TaTiCo5Ru (space group #25)
functional: HSE06
remark: doubtful: it includes the strain energy of another functional's geometry
energy of formation: 0.28 eV/atom

BaSi2 (space group #212), gold on the silicon site (AuSi), 1 in 16
functional: PET-OMat-S (machine-learned potential)
substitution energy: -1.17 eV

SiN2 (space group Pa-3), Cr substituting for Si, 1 in 16
functional: r2SCAN+rVV10
net spin moment of the cell: 2 μB
largest spin moment on one atom: 1.925 μB

CoPd6Sb (space group P4/mmm)
functional: SOGGA11
computed band gap: 0.00 eV

Ti2CoNiSi2 (space group #26), neutral cobalt-on-nickel antisite defect (CoNi), 24-atom cell, from the pure elements
functional: PET-OMat-S (machine-learned potential)
defect formation energy: -0.01 eV

PdNi4 (space group #139)
functional: PBEsol
elastic constant C13: 187.1 GPa
elastic constant C33: 277.3 GPa
elastic constant C44: 135.7 GPa
largest spin moment on one atom: 0.693 μB
Poisson's ratio (Hill average): 0.314
longitudinal speed of sound in a polycrystal: 5.884 km/s

LaRhAsO (space group #129), neutral lanthanum vacancy (VLa), 32-atom cell
functional: r2SCAN+rVV10+SOC
density of states within about 0.4 eV of the Fermi level: 0.359 states/eV per atom

(110) Zr2RuPd surface (space group #123), 9.1 Å film
functional: HSE06
computed band gap: 0.00 eV

(110) Ti5Co3Al2 surface (space group #123), 6.1 Å film
functional: r²SCAN
remark: doubtful
net moment: 0.17 μB/atom

Lu2ZnO4 (space group C2/m), Ag substituting for Zn, 1 in 4
functional: HSE06
lattice constant a: 13.27 Å
lattice constant b: 3.478 Å
lattice constant c: 9.723 Å
mean distance from the doped site to its 2 nearest neighbours: 1.985 Å
change in volume per atom: 0.788 %

(110) Fe2CoPd3 surface (space group #123), 3.7 Å film
functional: HSE12s
net moment: 1.74 μB/atom

FeNiSe4 (space group #14)
functional: MACE-MPA-0 (machine-learned potential)
volume: 16.7 Å³/atom